DFT results

Hg3SeTe2 [P3m1] was studied in r²SCAN, where its density equals 7.701 g/cm³, its mean nearest-neighbor separation equals 2.766 Å, its lattice constant a equals 4.559 Å, its c-axis lattice parameter equals 22.42 Å and its mean bond length between the Hg site and its 4 nearest neighbours equals 2.797 Å.
IrCo [R-3m, no. 166] was studied in PBEsol (remark: not the ground state), where its density equals 16.80 g/cm³, its mean nearest-neighbor separation equals 2.566 Å, its lattice constant a equals 2.633 Å, its c-axis lattice parameter equals 12.40 Å and its mean bond length between the Ir site and its 12 nearest neighbours equals 2.600 Å.
Within PBEsol, Ba2ZrHfO6 [Fm-3m, no. 225] is found to have a density of 7.337 g/cm³, a mean nearest-neighbor separation of 2.253 Å, a lattice constant a of 8.338 Å and a mean bond length between the Hf site and its 6 nearest neighbours of 2.078 Å.
Cu2HgHfS4 [I-42m] was studied in PBEsol, where its density equals 6.395 g/cm³, its mean nearest-neighbor separation equals 2.333 Å, its lattice constant a equals 5.507 Å, its c-axis lattice parameter equals 10.86 Å and its mean bond length between the Hf site and its 4 nearest neighbours equals 2.400 Å.
Fe3AlSi [Pm-3m, no. 221] was studied in PBEsol, where its density equals 5.270 g/cm³, its mean nearest-neighbor separation equals 2.233 Å, its lattice constant a equals 4.124 Å and its mean bond length between the Si site and its 6 nearest neighbours equals 2.062 Å.
Within PBEsol, HfSi4C3Ge2 [P3m1, no. 156] is found to have a density of 5.713 g/cm³, a mean nearest-neighbor separation of 2.077 Å, a lattice constant a of 3.099 Å, a c-axis lattice parameter of 16.50 Å and a mean bond length between the Hf site and its 10 nearest neighbours of 2.970 Å.
Within PBE, Li2CoNiO4 [P-3m1, no. 164] is found to have a density of 4.711 g/cm³, a mean nearest-neighbor separation of 1.999 Å, a lattice constant a of 2.863 Å, a c-axis lattice parameter of 9.707 Å and a mean bond length between the Li site and its 6 nearest neighbours of 2.160 Å.
Within PBE, K2AgCoF6 [Fm-3m, no. 225] (+1% biaxial strain in the (001) plane) is found to have a density of 3.756 g/cm³.